Calculated properties

hexagonal Y2Ni2Te in No. 187 was studied in HSE03, where its density of states N(E) averaged over approximately EF ± 0.2 eV equals 0.841 states/eV per atom. orthorhombic VWAsP in No. 31 was studied in r²SCAN+SOC, where its density of states N(E) averaged over approximately EF ± 0.2 eV equals 0.572 states/eV per atom. cubic PdAgZnIn in No. 216 was studied in WC, where its density of states N(E) averaged over approximately EF ± 0.2 eV equals 0.286 states/eV per atom and its Fermi-surface average of vF equals 12.27 10⁵ m/s. The (001) face of FeB-type hafnium monosilicide (10.4 Å film) was studied in optB86b-vdW, where its density of states N(E) averaged over approximately EF ± 0.2 eV equals 0.628 states/eV per atom.